formula, symmetry, theory, result
orthorhombic AgIn5, #65, r2SCAN meta-GGA, mean Bader charge on silver atoms -0.25 e; mean Bader charge on indium atoms 0.05 e
C16H24CaN6O10S4, P-1, r²SCAN+rVV10, closest C–S contact distance 1.70 Å; closest Ca–O contact distance 2.30 Å
TbZnPO, R-3m, r2SCAN meta-GGA, number of 2p electrons per oxygen atom in filled states 4.9; barycentre of the filled part of the O 2p band referenced to the valence band edge E_v -4.47 eV
rhombohedral BaFe2Nb2(PO4)6, #146, r²SCAN+U, compression modulus 59 GPa
orthorhombic Cs3Cu2Cl7, #68, r²SCAN+rVV10, m_e* along c 5.1 m0; electron effective mass along [100] 5.4 m0
orthorhombic Zr3Cu4Zn4, #71, r2SCAN meta-GGA, σ_abs/V for a small spherical nanoparticle in water at λ = 400–700 nm 16 μm²/μm³; σ_abs/V for a small spherical nanoparticle in water at λ = 700–1350 nm 4.8 μm²/μm³
Sr2InIrO6 double perovskite, -, r2SCAN meta-GGA, paramagnetic Curie temperature θ_p -37 K
triclinic Ba9Ca3La4Fe8O30, #1, r²SCAN+U shifted to the HSE06 gap, long-wavelength index of refraction 2.01; electronic part of the relative permittivity (ε_el) 4.03; optical constant n at 589 nm 2.06; long-wavelength refractive-index anisotropy 0.030; 589 nm birefringence 0.035; Abbe coefficient 26
orthorhombic CsTlSO4, #63, r2SCAN meta-GGA, number of 5p electrons per cesium atom in filled states 5.9; barycentre of the filled part of the Cs 5p band referenced to the valence band edge E_v -6.47 eV; number of 6s electrons per thallium atom in filled states 1.9; barycentre of the filled part of the Tl 6s band referenced to the valence band edge E_v -3.08 eV; number of 6p electrons per thallium atom in filled states 0.5; barycentre of the filled part of the Tl 6p band referenced to the valence band edge E_v -4.48 eV
Co3PdN, Pm-3m, r2SCAN meta-GGA, computed bandgap 0.00 eV
Ag5ZnGa6, C2/m, r2SCAN meta-GGA, number of 4p electrons per gallium atom in filled states 2.3; barycentre of the filled part of the Ga 4p band referenced to the Fermi energy -3.95 eV
monoclinic MnSiF6, #14, r²SCAN+U shifted to the HSE06 gap, absorption threshold for vertical transitions at α = 1 μm⁻¹ 7.39 eV; computed energy difference ΔE (absorption onset minus band gap) 0.56 eV; absorption threshold for vertical transitions at α = 10 μm⁻¹ 9.79 eV; direct optical absorption coefficient α at λ = 589 nm 0.00 per μm; ideal solar conversion efficiency of a 0.5 micron thick PV cell without phonon-assisted absorption 0.0 %